Calculated properties

Formula; Space group; Theory; Result
In3Sb; P6_3/mmc; r²SCAN+rVV10; "electron occupation of the 5p subshell per antimony atom 3.2; mean energy of the filled antimony 5p states measured from the Fermi level -2.72 eV"
Ta5NbSn2; P-4m2; r²SCAN; "electron occupation of the 5d subshell per tantalum atom 4.1; mean energy of the filled tantalum 5d states measured from the Fermi level -1.88 eV; electron occupation of the 4d subshell per niobium atom 4.4; mean energy of the filled niobium 4d states measured from the Fermi level -1.85 eV; electron occupation of the 5s subshell per tin atom 1.2; mean energy of the filled tin 5s states measured from the Fermi level -8.56 eV"
PS2F; Pnna; r²SCAN+rVV10; "electron occupation of the 3p subshell per phosphorus atom 1.8; mean energy of the filled phosphorus 3p states measured from the valence band edge -5.25 eV; electron occupation of the 3p subshell per sulfur atom 4.3; mean energy of the filled sulfur 3p states measured from the valence band edge -2.22 eV; electron occupation of the 2p subshell per fluorine atom 5.4; mean energy of the filled fluorine 2p states measured from the valence band edge -6.21 eV"
Bi6AuRh; R-3; r²SCAN+rVV10; "electron occupation of the 6p subshell per bismuth atom 3.1; mean energy of the filled bismuth 6p states measured from the Fermi level -2.83 eV"
GaSc2P; Cmcm; r²SCAN; "electron occupation of the 3d subshell per scandium atom 1.8; mean energy of the filled scandium 3d states measured from the Fermi level -2.16 eV; electron occupation of the 4s subshell per gallium atom 1.1; mean energy of the filled gallium 4s states measured from the Fermi level -6.47 eV; electron occupation of the 4p subshell per gallium atom 2.6; mean energy of the filled gallium 4p states measured from the Fermi level -2.27 eV"
RhCoTe4; P2/m; r²SCAN+rVV10; "electron occupation of the 3d subshell per cobalt atom 8.0; mean energy of the filled cobalt 3d states measured from the Fermi level -1.61 eV; electron occupation of the 4d subshell per rhodium atom 8.4; mean energy of the filled rhodium 4d states measured from the Fermi level -2.69 eV; electron occupation of the 5s subshell per tellurium atom 1.9; mean energy of the filled tellurium 5s states measured from the Fermi level -11.53 eV"
Bi(IO3)3; P21/c; r²SCAN; "electron occupation of the 6s subshell per bismuth atom 1.9; mean energy of the filled bismuth 6s states measured from the valence band edge -7.73 eV; electron occupation of the 6p subshell per bismuth atom 1.2; mean energy of the filled bismuth 6p states measured from the valence band edge -3.97 eV; electron occupation of the 5p subshell per iodine atom 2.2; mean energy of the filled iodine 5p states measured from the valence band edge -5.06 eV"
C5H7N3OS; P-1; r²SCAN+rVV10; "electron occupation of the 2p subshell per carbon atom 2.5; mean energy of the filled carbon 2p states measured from the valence band edge -5.29 eV; electron occupation of the 1s subshell per hydrogen atom 0.6; mean energy of the filled hydrogen 1s states measured from the valence band edge -5.32 eV; electron occupation of the 2p subshell per oxygen atom 4.7; mean energy of the filled oxygen 2p states measured from the valence band edge -3.41 eV"
Bi4In15Mg; P4/mmm; r²SCAN+rVV10; "electron occupation of the 5s subshell per indium atom 1.3; mean energy of the filled indium 5s states measured from the Fermi level -4.73 eV; electron occupation of the 5p subshell per indium atom 1.8; mean energy of the filled indium 5p states measured from the Fermi level -3.54 eV; electron occupation of the 6s subshell per bismuth atom 1.8; mean energy of the filled bismuth 6s states measured from the Fermi level -10.66 eV"
PbKRb2Cl6; P2_1/c; r²SCAN+rVV10; "electron occupation of the 6p subshell per lead atom 1.5; electron occupation of the 3p subshell per chlorine atom 5.6; mean energy of the filled chlorine 3p states measured from the valence band edge -1.97 eV"
Dy-124 (Cu4DyBa2O8); -; r²SCAN; "electron occupation of the 5p subshell per barium atom 5.9; mean energy of the filled barium 5p states measured from the Fermi level -11.38 eV; electron occupation of the 5d subshell per dysprosium atom 1.2; mean energy of the filled dysprosium 5d states measured from the Fermi level -3.81 eV; electron occupation of the 3d subshell per copper atom 9.2; mean energy of the filled copper 3d states measured from the Fermi level -2.86 eV"
Pu3LiCs4O12; I4/m; r²SCAN+U; "electron occupation of the 5p subshell per cesium atom 5.9; mean energy of the filled cesium 5p states measured from the valence band edge -6.36 eV; electron occupation of the 6d subshell per plutonium atom 1.6; mean energy of the filled plutonium 6d states measured from the valence band edge -3.57 eV; electron occupation of the 5f subshell per plutonium atom 4.8; mean energy of the filled plutonium 5f states measured from the valence band edge -2.05 eV"
InMnPd2; P4/mmm; r²SCAN; "electron occupation of the 4d subshell per palladium atom 9.4; mean energy of the filled palladium 4d states measured from the Fermi level -3.35 eV; electron occupation of the 3d subshell per manganese atom 5.4; mean energy of the filled manganese 3d states measured from the Fermi level -3.50 eV; electron occupation of the 5s subshell per indium atom 1.1; mean energy of the filled indium 5s states measured from the Fermi level -6.73 eV"
Ca2Mo3O8; P-1; r²SCAN+U; "electron occupation of the 4d subshell per molybdenum atom 3.8; mean energy of the filled molybdenum 4d states measured from the valence band edge -3.85 eV; electron occupation of the 2p subshell per oxygen atom 5.0; mean energy of the filled oxygen 2p states measured from the valence band edge -3.87 eV"
SnZr6Te; Pm-3; r²SCAN; "electron occupation of the 4d subshell per zirconium atom 3.2; mean energy of the filled zirconium 4d states measured from the Fermi level -1.46 eV; electron occupation of the 5s subshell per tin atom 1.3; mean energy of the filled tin 5s states measured from the Fermi level -8.19 eV; electron occupation of the 5p subshell per tin atom 3.0; mean energy of the filled tin 5p states measured from the Fermi level -2.95 eV"
LaPdCu2Ga2; Cmmm; r²SCAN; "electron occupation of the 3d subshell per copper atom 9.7; mean energy of the filled copper 3d states measured from the Fermi level -3.32 eV; electron occupation of the 4s subshell per gallium atom 1.2; mean energy of the filled gallium 4s states measured from the Fermi level -6.94 eV; electron occupation of the 4p subshell per gallium atom 2.3; mean energy of the filled gallium 4p states measured from the Fermi level -3.21 eV"
Al4NiLa; Cmcm; r²SCAN; "electron occupation of the 5d subshell per lanthanum atom 2.6; mean energy of the filled lanthanum 5d states measured from the Fermi level -2.44 eV; electron occupation of the 4f subshell per lanthanum atom 0.2; mean energy of the filled lanthanum 4f states measured from the Fermi level -1.57 eV; electron occupation of the 3d subshell per nickel atom 8.9; mean energy of the filled nickel 3d states measured from the Fermi level -2.46 eV"
Ce2(CN2)N2; P-3m1; r²SCAN; "electron occupation of the 2p subshell per nitrogen atom 3.8; mean energy of the filled nitrogen 2p states measured from the valence band edge -2.73 eV"
Cr4SiSe8; F-43m; r²SCAN; "electron occupation of the 3d subshell per chromium atom 4.8; mean energy of the filled chromium 3d states measured from the valence band edge -1.92 eV; electron occupation of the 3p subshell per silicon atom 2.2; electron occupation of the 4p subshell per selenium atom 4.5; mean energy of the filled selenium 4p states measured from the valence band edge -2.79 eV"
Ga2ZnCa3; Cmmm; r²SCAN; "electron occupation of the 3d subshell per zinc atom 10; mean energy of the filled zinc 3d states measured from the Fermi level -7.18 eV; electron occupation of the 4s subshell per gallium atom 1.6; mean energy of the filled gallium 4s states measured from the Fermi level -5.79 eV; electron occupation of the 4p subshell per gallium atom 2.9; mean energy of the filled gallium 4p states measured from the Fermi level -1.38 eV"
CdVCl4; C2/m; r²SCAN+U+rVV10; "electron occupation of the 4d subshell per cadmium atom 10; mean energy of the filled cadmium 4d states measured from the valence band edge -8.38 eV; electron occupation of the 3d subshell per vanadium atom 3.6; mean energy of the filled vanadium 3d states measured from the valence band edge -0.79 eV; electron occupation of the 3p subshell per chlorine atom 5.6; mean energy of the filled chlorine 3p states measured from the valence band edge -3.57 eV"
Sc6As2S; C2/m; r²SCAN; "electron occupation of the 3p subshell per sulfur atom 4.7; mean energy of the filled sulfur 3p states measured from the Fermi level -5.65 eV"
Sn2Au3Ag2; P-1; r²SCAN; "electron occupation of the 5p subshell per tin atom 2.9; mean energy of the filled tin 5p states measured from the Fermi level -3.60 eV"
ZnLa3O; Cmcm; r²SCAN+rVV10; "electron occupation of the 2p subshell per oxygen atom 4.7; mean energy of the filled oxygen 2p states measured from the Fermi level -4.98 eV"
W3O7F; Cmmm; r²SCAN+U; "electron occupation of the 5d subshell per tungsten atom 3.2; mean energy of the filled tungsten 5d states measured from the Fermi level -6.00 eV; electron occupation of the 2p subshell per oxygen atom 4.9; mean energy of the filled oxygen 2p states measured from the Fermi level -5.71 eV; electron occupation of the 2p subshell per fluorine atom 5.6; mean energy of the filled fluorine 2p states measured from the Fermi level -6.90 eV"
Bi3Y5; Pnma; r²SCAN+rVV10; "electron occupation of the 4d subshell per yttrium atom 2.1; mean energy of the filled yttrium 4d states measured from the Fermi level -1.85 eV; electron occupation of the 6s subshell per bismuth atom 1.6; mean energy of the filled bismuth 6s states measured from the Fermi level -11.47 eV; electron occupation of the 6p subshell per bismuth atom 3.8; mean energy of the filled bismuth 6p states measured from the Fermi level -3.08 eV"
GaZn4Cu3La2; P-4m2; r²SCAN; "electron occupation of the 5d subshell per lanthanum atom 2.6; mean energy of the filled lanthanum 5d states measured from the Fermi level -2.16 eV; electron occupation of the 4f subshell per lanthanum atom 0.2; mean energy of the filled lanthanum 4f states measured from the Fermi level -1.56 eV; electron occupation of the 3d subshell per copper atom 9.8; mean energy of the filled copper 3d states measured from the Fermi level -3.07 eV"
Sc3TiGa12; P4/mmm; r²SCAN; "electron occupation of the 4p subshell per gallium atom 2.1; mean energy of the filled gallium 4p states measured from the Fermi level -4.08 eV"
La6Co13Sn; I4/mcm; r²SCAN; "electron occupation of the 5s subshell per tin atom 1.3; mean energy of the filled tin 5s states measured from the Fermi level -7.15 eV; electron occupation of the 5p subshell per tin atom 3.0; mean energy of the filled tin 5p states measured from the Fermi level -1.72 eV"
Ga2Pt4Ba; P4_2/mnm; r²SCAN; "electron occupation of the 5p subshell per barium atom 5.9; mean energy of the filled barium 5p states measured from the Fermi level -13.20 eV; electron occupation of the 5d subshell per platinum atom 9.1; mean energy of the filled platinum 5d states measured from the Fermi level -3.18 eV; electron occupation of the 4s subshell per gallium atom 1.3; mean energy of the filled gallium 4s states measured from the Fermi level -6.90 eV"
Na2Ge2Se5; Pna2_1; r²SCAN+rVV10; "electron occupation of the 4s subshell per germanium atom 1.3; mean energy of the filled germanium 4s states measured from the valence band edge -9.36 eV; electron occupation of the 4p subshell per germanium atom 2.3; electron occupation of the 4p subshell per selenium atom 4.6; mean energy of the filled selenium 4p states measured from the valence band edge -1.89 eV"
C13H11ClF2N2O3; P-1; r²SCAN+rVV10; "electron occupation of the 2p subshell per carbon atom 2.6; mean energy of the filled carbon 2p states measured from the valence band edge -5.49 eV; electron occupation of the 1s subshell per hydrogen atom 0.7; mean energy of the filled hydrogen 1s states measured from the valence band edge -5.60 eV; electron occupation of the 2p subshell per oxygen atom 4.4; mean energy of the filled oxygen 2p states measured from the valence band edge -4.82 eV"